1. Ag2NiRhF8 [P2/m]: r2SCAN+U N(EF) 0.19 per eV per atom